Calculated properties

Formula; Symmetry; Theory; Lowest ω_opt(Γ) (< 0 if imaginary) [cm-1]
PtRuCu₂Al₆ intermetallic; P3m1; MACE-MPA-0 (machine-learned potential); 70.79
La4Al3In; C2/m; PET-OMAD-S (machine-learned potential); 74.08
V₆WFe intermetallic; Amm2; SevenNet-l3i5 (machine-learned potential); 99.25
LaAuGa₂Al₄ intermetallic; P4/mmm; MACE-MPA-0 (machine-learned potential); 63.96
Ti₅SnGa₂O₂ (titanium tin gallium oxide); Amm2; PBEsol; 26.75
NbNi₂Al intermetallic; P4/mmm; PET-OMat-S (machine-learned potential); 156.1
GeO₅Pb₃; P-43m; MACE-MPA-0 (machine-learned potential); -155.1
TiCoGe (titanium cobalt germanide); P6₃mc; PBEsol; 133.6